{"compound": "Hf4VC5", "space_group": "R-3m", "system": "neutral vacant hafnium site (site 1 of 2), 30-atom supercell", "method": "DFT (r2SCAN)", "density of states N(E) averaged over approximately E_F ± 0.4 eV [states/eV per atom]": 0.393}
{"compound": "h-gallium monotelluride", "system": "beryllium replacing gallium, with 25% beryllium", "method": "rVV10", "density of states N(E) averaged over approximately E_F ± 0.4 eV [states/eV per atom]": 0.249}
{"compound": "ZrCd3", "space_group": "Pm-3m", "system": "neutral cadmium-on-zirconium antisite, 32-atom supercell", "method": "r2SCAN+D3(BJ)-ATM", "density of states N(E) averaged over approximately E_F ± 0.4 eV [states/eV per atom]": 0.650}
{"compound": "BaCu8P4", "space_group": "P-1", "system": "zinc replacing copper (11-fold site), on 1 of 16 sublattice sites", "method": "optPBE-vdW", "density of states N(E) averaged over approximately E_F ± 0.4 eV [states/eV per atom]": 0.276}
{"compound": "IrAl6Si2", "space_group": "P31m", "system": "silver replacing iridium, on 1 of 6 sublattice sites", "method": "DFT (r2SCAN)", "remark": "doubtful", "density of states N(E) averaged over approximately E_F ± 0.4 eV [states/eV per atom]": 0.249}
{"compound": "VRh7", "space_group": "Fm-3m", "system": "neutral Rh vacancy (next to 10 Rh and 2 V), 32-atom cell", "method": "hybrid DFT (HSE06)", "density of states N(E) averaged over approximately E_F ± 0.4 eV [states/eV per atom]": 0.791}
{"compound": "PdZn3", "space_group": "I4/mmm", "system": "neutral zinc-on-palladium antisite, 36-atom supercell", "method": "DFT (r2SCAN)", "density of states N(E) averaged over approximately E_F ± 0.4 eV [states/eV per atom]": 0.194}
{"compound": "SrPdIn4", "space_group": "P21/m", "system": "silver replacing palladium, on 1 of 4 sublattice sites", "method": "hybrid DFT (HSE06)", "density of states N(E) averaged over approximately E_F ± 0.4 eV [states/eV per atom]": 0.321}
{"compound": "MoSi2-type Cr2Al", "system": "beryllium replacing aluminum, on 1 of 9 sublattice sites", "method": "BLYP", "density of states N(E) averaged over approximately E_F ± 0.4 eV [states/eV per atom]": 0.783}
{"compound": "MoVSe2Te2", "space_group": "P3m1", "method": "rVV10", "density of states N(E) averaged over approximately E_F ± 0.4 eV [states/eV per atom]": 0.299, "spin polarisation of the electronic states near the Fermi level [%]": -26.15, "maximum local spin moment [μB]": 0.864}
{"compound": "HfFe4Pt", "space_group": "F-43m", "system": "neutral Pt-on-Fe antisite, 24-atom cell", "method": "MS-B86bl", "density of states N(E) averaged over approximately E_F ± 0.4 eV [states/eV per atom]": 0.766, "spin polarisation of the electronic states near the Fermi level [%]": -35.84, "total spin magnetic moment of the cell [μB]": 35.65, "maximum local spin moment [μB]": 2.488}
{"compound": "corundum-type vanadium trioxide", "system": "tungsten replacing vanadium, on 1 of 16 sublattice sites", "method": "r2SCAN+rVV10", "density of states N(E) averaged over approximately E_F ± 0.4 eV [states/eV per atom]": 0.467, "spin polarisation of the electronic states near the Fermi level [%]": 77.42, "total spin magnetic moment of the cell [μB]": 27.03, "maximum local spin moment [μB]": 1.659}
{"compound": "Ba2Au", "space_group": "I4/mmm", "system": "neutral barium self-interstitial, 27-atom supercell", "method": "DFT (PBEsol)", "density of states N(E) averaged over approximately E_F ± 0.4 eV [states/eV per atom]": 0.902}
{"compound": "Sr2Pd4GeAs3", "space_group": "P-4m2", "method": "DFT (LDA)", "density of states N(E) averaged over approximately E_F ± 0.4 eV [states/eV per atom]": 0.529}
{"compound": "ZrTi2Si2", "space_group": "P4/mbm", "method": "DFT (r2SCAN)", "density of states N(E) averaged over approximately E_F ± 0.4 eV [states/eV per atom]": 0.691, "ΔH_mix relative to Ti3Si2 (P4/mbm) and Zr3Si2 (P4/mbm) [meV atom⁻¹]": 64.40}
{"compound": "epsilon-dititanium nitride", "system": "neutral vacant nitrogen site, 24-atom supercell", "method": "revTPSS", "density of states N(E) averaged over approximately E_F ± 0.4 eV [states/eV per atom]": 0.610}
{"compound": "Hf2Se3", "space_group": "P-31c", "system": "neutral Hf interstitial, 40-atom cell", "method": "hybrid DFT (HSE06)", "density of states N(E) averaged over approximately E_F ± 0.4 eV [states/eV per atom]": 0.388}
{"compound": "CoNi6Ge4", "space_group": "P3m1", "system": "neutral germanium self-interstitial, 33-atom supercell", "method": "HISS", "remark": "doubtful: the average over energy may be far from the value at the Fermi level itself, and can even change the other way", "density of states N(E) averaged over approximately E_F ± 0.4 eV [states/eV per atom]": 0.314}
{"compound": "Ti2NbCo6Pt3", "space_group": "Pm", "system": "iron replacing platinum (next to 8 Co, 2 Nb and 2 Ti), on 1 of 6 sublattice sites", "method": "r2SCAN+rVV10", "density of states N(E) averaged over approximately E_F ± 0.4 eV [states/eV per atom]": 0.559, "spin polarisation of the electronic states near the Fermi level [%]": -80.27, "total spin magnetic moment of the cell [μB]": 11.06, "maximum local spin moment [μB]": 2.371}
{"compound": "Sr2Pt4Ga3As", "space_group": "C222", "system": "nickel replacing platinum (site 1 of 3), on 1 of 12 sublattice sites", "method": "SOGGA", "remark": "doubtful: the cells may differ in a second way, such as a distortion that only some of them made, so their differences needn't come from the stated change", "density of states N(E) averaged over approximately E_F ± 0.4 eV [states/eV per atom]": 0.447}
{"compound": "Bi10Te3", "space_group": "R-3m", "system": "neutral vacant bismuth site (site 2 of 5), 52-atom supercell", "method": "optPBE-vdW", "density of states N(E) averaged over approximately E_F ± 0.4 eV [states/eV per atom]": 0.276}
{"compound": "Pt5InBi", "space_group": "P4/mmm", "system": "antimony replacing bismuth, on 1 of 4 sublattice sites", "method": "DFT (LDA)", "density of states N(E) averaged over approximately E_F ± 0.4 eV [states/eV per atom]": 0.364}
{"compound": "Ca2MgCu4", "space_group": "I4/mcm", "system": "scandium replacing magnesium, on 1 of 4 sublattice sites", "method": "AM05", "density of states N(E) averaged over approximately E_F ± 0.4 eV [states/eV per atom]": 0.538}
{"compound": "MgLa2CBi", "space_group": "P4/mmm", "system": "indium replacing magnesium, on 1 of 6 sublattice sites", "method": "hybrid DFT (HSE06)", "density of states N(E) averaged over approximately E_F ± 0.4 eV [states/eV per atom]": 0.342}
{"compound": "Hf6PdAs2", "space_group": "P31m", "system": "yttrium replacing hafnium (4-fold site), on 1 of 18 sublattice sites", "method": "r2SCAN+SOC", "density of states N(E) averaged over approximately E_F ± 0.4 eV [states/eV per atom]": 0.571}
{"compound": "Ba2PdCuAl6", "space_group": "R-3m", "system": "neutral vacant aluminum site, 40-atom supercell", "method": "TASK", "density of states N(E) averaged over approximately E_F ± 0.4 eV [states/eV per atom]": 0.257}
{"compound": "Rh2CuSi", "space_group": "Fm-3m", "system": "Mn substituting for Cu, 1 in 8", "method": "r2SCAN+rVV10", "density of states N(E) averaged over approximately E_F ± 0.4 eV [states/eV per atom]": 0.369, "spin polarisation of the electronic states near the Fermi level [%]": -0.49, "total spin magnetic moment of the cell [μB]": 5.163, "maximum local spin moment [μB]": 3.912}
{"compound": "WVS3Se", "space_group": "Imm2", "method": "DFT (r2SCAN)", "density of states N(E) averaged over approximately E_F ± 0.4 eV [states/eV per atom]": 0.134, "spin polarisation of the electronic states near the Fermi level [%]": -54.01, "maximum local spin moment [μB]": 1.010}
{"compound": "CsRbCd2Sb2", "space_group": "P4mm", "method": "vdW-DF2", "density of states N(E) averaged over approximately E_F ± 0.4 eV [states/eV per atom]": 0.138}
{"compound": "Zr3Fe", "space_group": "P4/mmm", "system": "zinc replacing iron, on 1 of 8 sublattice sites", "method": "DFT (LDA)", "density of states N(E) averaged over approximately E_F ± 0.4 eV [states/eV per atom]": 1.083, "spin polarisation of the electronic states near the Fermi level [%]": -4.02, "maximum local spin moment [μB]": 0.998}
{"compound": "Hf2Ta5C7", "space_group": "R-3m", "method": "vdW-DF-cx", "density of states N(E) averaged over approximately E_F ± 0.4 eV [states/eV per atom]": 0.284}
{"compound": "Hf2ZrCo2Si3", "space_group": "Cmcm", "system": "neutral vacant silicon site (next to 3 Co, 4 Hf, 1 Si and 1 Zr), 48-atom supercell", "method": "HSE12", "density of states N(E) averaged over approximately E_F ± 0.4 eV [states/eV per atom]": 0.426}